Computed values

AlB2P2Sb [P3m1, no. 156] | PET-MAD-S 1.6 (machine-learned potential) | elastic stiffness c44: 66.38 GPa | Poisson's ratio νH in the Hill approximation: 0.203 | HV (empirical estimate): 11.30 GPa | polycrystalline P-wave velocity: 7.212 km/s | aggregate shear-wave velocity VS: 4.401 km/s | Debye temperature (elastic): 566.8 K
HfNbSi2C4 [P3m1, no. 156] | PBEsol | lowest Γ-point phonon frequency excluding acoustic modes (imaginary reported as negative): 49.61 1/cm
CaZn2P2 [P-3m1], -1.5% biaxial strain in the (0001) plane | PBEsol (remark: without LO-TO splitting) | maximum zone-center phonon frequency (no LO-TO splitting): 303 1/cm
TiRu6Rh [Fm-3m, no. 225] | MS-B86bl | cell volume per atom: 13.7 Å³ per atom